Calculated properties

[HISS] In-vacancy defect near the interface of pseudomorphically strained In0.5Ga0.5As on InP(001), in InP, 3.7 Å from interface 1, bonded to 4 P atoms (remark: one site in one model; one charge is only metastable; the defect moves or rebonds away from this site; the same calculation in HSE06 missed its lab check): transition level above valence band of In0.5Ga0.5As (+1/0) = 0.91 eV
[LAK ΔSCF on r2SCAN geometries] amorphous In-Ga-Zn-O (In:Ga:Zn = 3:2:1), Ga atom (neighbours O at 1.82, 1.88 and 1.94 Å; H at 1.51 Å; nearest metal Zn at 2.76 Å; 1.51 Å from the defect) at an O vacancy holding two H (charge 0; as two H on metals; the missing O was bonded to 1 In and 2 Ga; nearest metals Ga at 2.1 Å, In at 2.1 Å, Ga at 2.4 Å, Ga at 3.2 Å and In at 3.7 Å) (remark: not checked against measurements; a learned potential made the glass): core-level Ga 2p binding-energy shift (relative to its element's mean in the defect-free film) = -0.04 eV
[LDA] Mg/Ti co-substituted wurtzite GaN with cation-site fractions of 16.7% Mg and 16.7% Ti, biaxially strained (+2%) (0001) film, single Ga32Mg8Ti8N48 SQS, coherent polarization reversal through the layered hexagonal phase (remark: not checked against measurements): switching barrier = 254.7 meV per formula unit, energy of the reversed state relative to the start, with the dopants left in place = 0.6 meV per formula unit, spontaneous polarization (half the charge switched along c) = 120.5 μC/cm²
[CCSD(T)//ωB97X-D3(BJ)] dissociative electron attachment to gas-phase TaCl5(AsH3) yielding Cl⁻ and TaCl4(AsH3) (remark: not checked against measurements): thermochemical threshold energy at 0 K = 0.13 eV
[RPBE//rev-vdW-DF2] NH3 on Me-amd-precovered Ru(0001) (1.9 Me-amd/nm²), 1.59 nm² cell, Me-amd: N,N'-dimethylacetamidinate (remark: the same calculation in rev-vdW-DF2 missed its lab check on clean surfaces; the clean surface's cell may differ in width): change in adsorption energy from the clean surface (positive if weaker) = 0.38 eV
[HSE06 on r2SCAN geometries] amorphous In-Ga oxide (In:Ga = 1:5), O atom (bonded to 3 Ga; 3.58 Å from the defect) at an O vacancy holding one H (charge -1; as H on metal; the missing O was bonded to 3 Ga; nearest metals Ga at 1.8 Å, Ga at 1.8 Å, Ga at 2.0 Å, Ga at 3.3 Å and Ga at 3.6 Å) (remark: such values missed their lab check; a learned potential made the glass; metals trap two of the electrons, and in HSE06 such forms are almost never as stable as charge +1): quadrupole coupling C_Q of ¹⁷O = 7.12 MHz
[PBE0-D3(BJ)/SMD//B3LYP-D4] Si-N bond scission by aqueous H3PO4 in Si(OH)3-NHSi(NH2)3 (a model cluster for Si3N4), 3 additional explicit H₂O, etchant at 1 mol L⁻¹, alternative pathway (associative) rather than the lowest found (remark: this method missed its lab check; ωB97M-V's Si-N barriers are far below those from measured etch rates): Gibbs energy barrier at 25 °C (largest rise from the reactants or any minimum reached first) = 57.7 kJ/mol
[DLPNO-CCSD(T)/CBS//B3LYP-D4 plus ωB97M-V/SMD solvation] aqueous SiF3-OSiH3 + F⁻ reaction (Si–O cleavage, SiO2 cluster model), 2 additional explicit water molecules, 1 M etchant, associative mechanism (remark: this method missed its lab check; no saddle was found, so a constrained structure stands in for it): Gibbs energy of the first transition state relative to the separated reactants (Si-F forms, 25 °C) = 27.3 kJ/mol
[GGA-PBEsol] Zn_3 on clean MgO(100), best structure from the search, no reaction with the substrate (remark: the same calculation in r2SCAN+rVV10 missed its lab check): binding energy per atom against isolated adatoms (positive if bound) = 0.22 eV, energy to detach one atom as an isolated adatom = 0.51 eV, energy per atom relative to the bulk metal = 1.17 eV, binding energy per atom against free atoms (positive if bound) = 0.41 eV
[r2SCAN on HSE06 geometries] cubic Y2O3, Sn substituting for Y (Sn_Y), net charge -2, electron spin 1/2, host Y site with 6 bonds to O averaging 2.28 Å, symmetry close to C3 (remark: this charge is never the stable one): net spin on all the O atoms = 0.38 electrons, net spin on all the Sn atoms = 0.42 electrons, net spin on all the Y atoms = 0.20 electrons
[ωB97M-V//ωB97X-D3(BJ)] gas-phase reaction Hf(N(CH3)2)4 + SiH3NHSiH3 → Hf(N(SiH3)2)(N(CH3)2)3 + HN(CH3)2, second reactant: a molecular model of an imide bridge; surface modeled: silicon nitride (remark: not checked against measurements): Gibbs energy of reaction at 200 °C and 1 bar = -28.2 kJ/mol, Gibbs energy of reaction at 300 °C and 1 bar = -28.0 kJ/mol, Gibbs energy of reaction at 400 °C and 1 bar = -27.9 kJ/mol
[r2SCAN on HSE06 geometries] low quartz (SiO2), Hg substituting for Si (Hg_Si), charge -1, spin 1/2, about C2 symmetry, nucleus: Si with 4 O at 1.58 to 1.64 Å, 3.38 Å from the atom with the most spin, mean of 2 alike (remark: the isotropic part lacks core polarization): isotropic ²⁹Si hyperfine coupling a = 7.60 MHz, axial ²⁹Si hyperfine coupling b (A∥ = a + 2b) = -1.24 MHz
[PBEsol on r2SCAN geometries] MoSi2 (I4/mmm, No. 139), Nb substituting for Si (Nb_Si), chemical potentials bounded by the elemental phases or spontaneous vacancy formation, competing compounds not considered (remark: not checked against measurements; may not be converged with the cell's size): solution energy (Mo-rich, Nb from bulk Nb) = 1.80 eV, solution energy (Si-rich, Nb from bulk Nb) = 2.70 eV
[HISS] Mo vacancy near the interface of amorphous SiO2 on monolayer MoS2, in monolayer MoS2, 3.1 Å from interface 1, coordinated by 6 S (remark: one site in one model; includes a wider rearrangement of the stack; the carrier is trapped on other atoms nearby; a broken-symmetry spin state; the same calculation in HSE06 missed its lab check): transition level above valence band of monolayer MoS2 (0/-1) = 1.00 eV, transition level above valence band of monolayer MoS2 (-1/-2) = 1.47 eV
[r2SCAN+rVV10//rev-vdW-DF2] cleavage of SiH2Cl2* into SiHCl2* + H* on a tetragonal WSi2(112) slab terminated by Si and pre-covered by 4.8 CH3 per nm², A = 1.24 nm² (remark: the same calculation in rev-vdW-DF2 missed its lab check on clean surfaces' barriers; the surface itself rearranges; the saddle is mainly another motion than the bond's breaking): activation barrier from the adsorbed reactant = 1.04 eV, energy of the transition state relative to the gas-phase reactant = 0.75 eV, energy of the transition state less that on the clean surface, both relative to the gas = 0.84 eV
[HSE] α-GaN, Mn–F defect pair (Mn_Ga–F_i), charge +1, spin 1, about Cs symmetry, nucleus: N with 1 Mn at 1.91 Å and 3 Ga at 1.94 to 2.06 Å, 1.91 Å from the atom with the most spin (remark: may be spin-contaminated): isotropic ¹⁴N hyperfine coupling a = -4.41 MHz, axial ¹⁴N hyperfine coupling b (A∥ = a + 2b) = -5.33 MHz, quadrupole coupling eQVzz/h of ¹⁴N = 2.52 MHz, field-gradient asymmetry η = 0.59, net spin on the atom (in its Voronoi cell) = -0.217 electrons, net s spin on the atom (in its PAW sphere) = -0.007 electrons
[HSE] an O vacancy near the interface of Al2O3 on In-terminated InAs(001), 0.4 Å into the amorphous Al2O3 from interface 1, the upper cation-terminated (001) face of InAs against Al2O3, total charge 0, reaction: the O vacancy + H2 → 2 H on its cations (remark: one path at one site in one model; the H2 is bound to the site; an end point may not be fully relaxed; may include a change elsewhere in the stack; the reactants have a lower arrangement; not checked against measurements): forward barrier = 0.15 eV, reaction energy (final less initial state) = -0.82 eV
[DD-PBE0 on HSE06 geometries] baddeleyite (ZrO2), N–Ti defect pair (N_O–Ti_Zr), charge 0, spin 1/2, on the O site with 3 Zr at a mean 2.09 Å, about C1 symmetry, nucleus: Ti with 6 O at 1.86 to 2.35 Å and 1 N at 1.96 Å, part of the defect, 1.96 Å from the atom with the most spin (remark: transition-metal guests' couplings missed their lab check; this charge is never the stable one; the orbital term is left out, and may be large): axial ⁴⁷Ti hyperfine coupling b (A∥ = a + 2b) = -0.38 MHz
[LDA] rock-salt-structured MgO with Mg-site Be substitution (6 in 16 f.u.), one special quasirandom structure, stress-free, space group P1, pseudo-cubic axes ordered a ≤ b ≤ c (remark: the same calculation in r2SCAN+rVV10 missed its lab check; the rock-salt cell is probably only metastable; the rock-salt cell is far from its ideal form): soft-mode frequency along a = 552 cm-1, soft-mode frequency along b = 173 cm-1, soft-mode frequency along c = 697 cm-1, soft-mode share of the ionic permittivity along a = 0.11, soft-mode share of the ionic permittivity along b = 0.20
[r²SCAN] TiSi2 (Fddd), free-standing 0.62 nm thick (010) film, with a the shortest axis and c the longest, 9 atomic layers, both faces Si-terminated and cut 0.72 Å above the next Ti layer, with 4.9 H atoms/nm² adsorbed in an ordered layer on the top face, 300 K, current along [10-1] (remark: not checked against measurements): ballistic conductance per width (Fermi level shifted by -0.2 eV) = 3.09 G₀/nm, ballistic conductance per width (Fermi level shifted by -0.1 eV) = 2.60 G₀/nm, ballistic conductance per width (Fermi level shifted by +0.1 eV) = 2.54 G₀/nm, ballistic conductance per width (Fermi level shifted by +0.2 eV) = 3.64 G₀/nm
[HSE] ZrSiO4 (I41/amd), La on Zr's site next to a vacancy of O, charge -2, spin 1/2, about Cs symmetry, nucleus: O with 1 Si at 1.62 Å, 1 Zr at 2.10 Å and 1 La at 2.47 Å, 5.19 Å from the atom with the most spin, mean of 2 alike: isotropic ¹⁷O hyperfine coupling a = -6.48 MHz, axial ¹⁷O hyperfine coupling b (A∥ = a + 2b) = -1.31 MHz, quadrupole coupling eQVzz/h of ¹⁷O = -3.81 MHz, field-gradient asymmetry η = 0.10, net spin on the atom (in its Voronoi cell) = 0.018 electrons, net s spin on the atom (in its PAW sphere) = 0.001 electrons
[r2SCAN+rVV10] amorphous CaMgSi2O6, reaction Ca-O + NH3 → Ca-NH2 + H-O of one molecule with one Ca-O bond, at one 2.31 Å bond picked for a low transition state and for a low product, with the attacked Ca bonded to 6 O, and the leaving O to 1 Si and 2 Ca at angles of 108° and 132° to the bond (remark: a learned potential made the glass): calculated gap of the cell at Γ (before the molecule comes) = 4.42 eV, calculated gap of the cell at Γ (with the molecule beside it, before it reacts) = 4.47 eV
[HSE] an O vacancy with added 2 H near the interface of orthorhombic Hf0.5Zr0.5O2(100) on amorphous SiO2, 5.7 Å into the amorphous SiO2 from interface 1 (remark: one site in one model; includes a wider rearrangement of the stack; the passivant doesn't stay bonded at the defect; not checked against measurements): binding energy (positive if bound) relative to 2 free H atoms (Fermi level at the VBM of orthorhombic Hf0.5Zr0.5O2) = 7.73 eV
[r²SCAN] In-Zn-O in the amorphous phase (In:Zn at. ratio 1:3), Zn atom (neighbours O at 1.97, 2.02, 2.03 and 2.03 Å; nearest metal Zn at 2.69 Å; 2.05 Å from the defect) at an O vacancy holding one H (charge 0; as H on metal; the missing O was bonded to 4 Zn; nearest metals Zn at 1.9 Å, Zn at 2.1 Å, Zn at 2.1 Å, Zn at 2.7 Å and Zn at 3.3 Å) (remark: not checked against measurements; a learned potential made the glass; the structure isn't a minimum in HSE06; it may ionize in a larger cell; the isotropic part lacks core polarization; this form is never the stable one in HSE06): isotropic ⁶⁷Zn hyperfine coupling = 19.4 MHz, principal ⁶⁷Zn hyperfine value (smallest in size) = 18.7 MHz, principal ⁶⁷Zn hyperfine value (middle in size) = 19.0 MHz, principal ⁶⁷Zn hyperfine value (largest in size) = 20.5 MHz
[r²SCAN] amorphous In-Ga-Zn oxide (In:Ga:Zn = 1:3:6), Zn atom (with a share of the trapped electrons; neighbours O at 1.98, 2.01 and 2.16 Å; nearest metal Zn at 2.55 Å; 1.67 Å from the defect) at an O vacancy (charge 0; the missing O was bonded to 1 In, 1 Ga and 2 Zn; nearest metals Zn at 1.6 Å, Zn at 1.7 Å, In at 2.2 Å, Ga at 2.4 Å and Zn at 2.8 Å) (remark: not checked against measurements; a learned potential made the glass; with the core hole its sign may differ): initial-state Zn 1s binding-energy shift (relative to its element's mean in the defect-free film) = 0.76 eV, initial-state Zn 1s binding-energy shift (relative to the same atom without the defect) = 0.60 eV
[rev-vdW-DF2] decomposition step of surface-bound cyclic C(CH2O)CHCHCHCH to cyclic C(CH2)CHCHCHCH plus adsorbed O on Rh(100) (remark: this method missed its lab check): activation barrier from the adsorbed reactant = 0.97 eV
[r²SCAN] V at the fcc Cu Σ5 (310)[001] symmetric tilt GB, 1 solute atom per 0.81 nm² (remark: this method missed its lab check): segregation energy from a substitutional site in bulk Cu (negative if bound) (most stable site) = -0.65 eV
[ωB97X-D3(BJ)] reactant complex of the gas-phase reaction Hf(CH3)2Cp2 + HOSiH2OSiH2OH → Hf(OSiH2OSiH2OH)(CH3)Cp2 + CH4, singlet; path: direct proton transfer from the second OH; second reactant: a molecular model of a pair of neighbouring silanols; surface modeled: silica: entropy at 298 K and 1 bar relative to the separated reactants = -179.4 J/(mol K), total Hirshfeld charge on the first reactant's atoms = 0.07 e
[DD-PBE0 on HSE06 geometries] zinc-blende Si0.5Ge0.5, Ag substituting for Si (Ag_Si), an ordered alloy, charge -2, spin 1/2, about C1 symmetry, nucleus: Si with 4 Ge at 2.39 to 2.41 Å, 6.06 Å from the atom with the most spin: net spin on the atom (in its Voronoi cell) = 0.028 electrons
[r²SCAN] amorphous In-Ga-Zn-O (In:Ga:Zn = 5:1:3), Zn atom (bonded to 5 O; 3.47 Å from the defect) at an O vacancy holding one H (charge +1; as H on metal; the missing O was bonded to 2 In and 2 Zn; nearest metals Zn at 1.8 Å, In at 2.2 Å, In at 2.2 Å, Zn at 2.9 Å and Zn at 3.5 Å) (remark: not checked against measurements; a learned potential made the glass; without the cell's charged background, about 0.2 eV higher per unit of positive charge; with the core hole its sign may differ): initial-state Zn 1s binding-energy shift (relative to its element's mean in the defect-free film) = 0.09 eV, initial-state Zn 1s binding-energy shift (relative to the same atom without the defect) = 0.17 eV
[HSE06 ΔSCF on r2SCAN geometries] hexagonal La2O3, Cr substituting for La (Cr_La), charge +3, atom: O with 1 Cr at 1.65 Å and 3 La at 2.76 to 3.23 Å, 1.6 Å from the defect (remark: such values missed their lab check): core-level O 1s binding-energy shift (relative to the same site in the perfect crystal) = 2.87 eV, core-level O 1s binding-energy shift (relative to the mean over O's sites in the perfect crystal) = 3.00 eV
[ωB97M-V/SMD//B3LYP-D4] aqueous cleavage of the Si-C bond of SiF3-C≡CH (a cluster model of a low-k film, as made or after a plasma) by OH⁻, 3 additional explicit water molecules, 1 M etchant, associative mechanism (remark: this method missed its lab check): Gibbs energy barrier at 25 °C (largest rise from the reactants or any minimum reached first) = 84.0 kJ/mol, log10 of the Eyring rate per bond in s⁻¹ (25 °C, 1 mol/L of etchant) = -1.9